| Crystal | Space group | Case | Functional | Remark | Result |
|---|---|---|---|---|---|
| substitutional Si on an Ga site near the amorphous Al₂O₃/amorphous InGaZnO₄ interface | - | 0.3 Å into the amorphous InGaZnO4 from interface 2, at a site bonded to 5 O | r²SCAN | one site in one model; a metastable level in HSE06; the glass itself may hold the carrier; involves a charge at which the stack's own anions bond to each other; not converged with the cell's size; an unsure charge correction; the same calculation in HSE06 missed its lab check | trap energy ET − EV for the +3/+2 transition, with respect to the a-InGaZnO₄ valence band 0.28 eV |
| amorphous In-Ga oxide (In:Ga = 3:1) | - | O atom (bonded to 3 In; 3.63 Å from the defect) at an O vacancy holding one H (charge +1; as H on metal; the missing O was bonded to 3 In and 1 Ga; nearest metals In at 2.1 Å, Ga at 2.2 Å, In at 2.2 Å, In at 2.5 Å and In at 3.4 Å) | HSE06 on r²SCAN geometries | such values missed their lab check; a learned potential made the glass | electric quadrupole coupling constant C_Q of the O-17 nucleus 4.88 MHz |
| RuO₂(100)(O-terminated)/Hf₀.₅Zr₀.₅O₂(001)/RuO₂(100)(O-terminated) supercell in short circuit, with Hf₀.₅Zr₀.₅O₂ in the monoclinic P21/c phase | - | 8 cation planes thick, ordered alloy, clamped to the polar phase's lattice, twofold axis a along the polar phase's long axis, rutile RuO2 strained to fit the film, abrupt single-domain model | spin-polarized r²SCAN+rVV10 on geometries relaxed without spin | not checked against measurements; an energy is sensitive to spin; the reference film became distorted at an interface | total energy referenced to the corresponding polar-phase capacitor 19 meV per formula unit |
| wurtzite BeO | P6₃mc | F substituting for O adjacent to F substituting for O (FO–FO), charge 0, atom: F with 3 Be at 1.55 to 1.97 Å, part of the defect | r²SCAN ΔSCF | such values missed their lab check, which had only other elements | F 1s BE shift referenced to the fluorine-on-oxygen defect with charge +1 -1.68 eV; initial-state contribution to the F 1s core-level shift relative to substitutional F on the O site in charge state +1 -2.05 eV; core-hole screening contribution to the F 1s binding-energy shift with respect to substitutional F_O with charge +1 0.37 eV |
| regular Si-Si bond with added NH near the interface of Si4O5N2 on Si(001) | - | 0.1 Å into the amorphous Si4O5N2 from interface 2 | r²SCAN | one site in one model; a lower state of another sort isn't counted; a lower structure may be missing; the passivant doesn't stay bonded at the defect; the defect moves or rebonds away from this site; not checked against measurements | passivation energy relative to molecular N₂ and H₂, EF at Si mid-gap, negative when exothermic -1.37 eV; passivation energy using NH₃, liberating H₂, negative when exothermic, with EF at gap centre of Si -0.38 eV |
| amorphous InZnO_x (In/Zn = 1/3) | - | O atom (bonded to 1 In and 3 Zn; 2.35 Å from the defect) at an O vacancy with one H 2.1 Å away (charge -1; as H on metal; the missing O was bonded to 2 In and 2 Zn; the metals nearest to the vacant site are Zn at 1.7 Å, In at 2.0 Å, Zn at 2.3 Å, In at 2.6 Å and Zn at 2.6 Å) | r²SCAN | such values missed their lab check; a learned potential made the glass; it may ionize in a larger cell; metals trap two of the electrons, and in HSE06 such forms are almost never as stable as charge +1 | electric quadrupole coupling constant C_Q of the O-17 nucleus 2.41 MHz; electric field gradient asymmetry parameter 0.31 |
| zinc-blende GaP | F-43m | interstitial B, charge +1, no free-carrier scattering, 1e20 defects/cm³ | HSE06 (partly with r²SCAN force constants) + T-matrix and Boltzmann transport | the same calculation in r2SCAN missed its lab check on dopants that give free carriers; the defect's scattering is probably a little low; from a small supercell, whose images affect the defect strongly | average phonon-defect scattering rate at 0.5 THz 0.099 ns⁻¹; average phonon-defect scattering rate at 1 THz 2.8 ns⁻¹; average phonon-defect scattering rate at 1.5 THz 110 ns⁻¹; average phonon-defect scattering rate at 2 THz 74 ns⁻¹; average phonon-defect scattering rate at 3 THz 68 ns⁻¹ |
| α-cristobalite SiO2(101) with 4.9 single silanols per nm² | - | band of the O-H stretch of weakly hydrogen-bonded OH bonded to Si (the lower in wavenumber of 2 such; 3 modes per cell) at the reacting site before the step O-H* + Si(nPr)(OMe)3 → O-Si(OMe)3* + C3H8, 1.6 nm² cell | rev-vdW-DF2 | not checked against measurements | per-cell infrared absorption intensity for light polarized normal to the surface 49 km/mol |
| Si₀.₅Ge₀.₅(100) with OH bonded to each dimer's Si and H bonded to its Ge, alternating from side to side along the dimer row | - | band of the rock of CH3 bonded to Si (the 3rd highest in wavenumber of 3 such; one mode per cell) at the reacting site after the step O-H* + SiMe3(NMe2) → O-SiMe3* + HNMe2, 1.2 nm² cell | r²SCAN+rVV10 | not checked against measurements; one random arrangement of the alloy; the product may have lower forms | per-cell infrared absorption intensity for light polarized normal to the surface 0.0 km/mol |
| rutile TiO2 with 2 Al for Ti and 1 Mo for Ti in 16 formula units | - | lowest arrangement found, stress-free, space group Cm | r²SCAN+rVV10 | not checked against measurements | largest oxygen shift from the ideal position 0.08 angstrom |
| reaction Al(acac)I* → Al(acac)* + I* on Al/Cu-terminated θ-CuAl2(101) | - | acac: acetylacetonate | harmonic transition-state theory on r²SCAN+rVV10//rev-vdW-DF2 | the same calculation in rev-vdW-DF2 missed its lab check on barriers | base-10 logarithm of the forward reaction rate constant in s⁻¹ at 200 °C 11.2; base-10 logarithm of the forward reaction rate constant in s⁻¹ at 300 °C 11.8; base-10 logarithm of the forward reaction rate constant in s⁻¹ at 400 °C 12.3; base-10 logarithm of the per-site reverse rate constant in s⁻¹ at 300 °C and unit coverages 13.0 |
| SiH2(NHtBu)2 adsorbed on bare Ti(0001) | - | coverage 0.64 per nm², intact | rev-vdW-DF2 | at best metastable, as a reacted form is lower in r2SCAN+rVV10 | closest bonding distance of adsorbate Si to surface Ti 2.52 angstrom |